Q: What does r²SCAN give for the point defect La_{Sc} in lutetium scandium oxide LuScO3 (P63/mmc) (1/6 substitution)?
A: The theoretical widest band gap in the vicinity of the Fermi level is 3.431 eV and the theoretical energy gap between occupied and unoccupied states is 3.431 eV.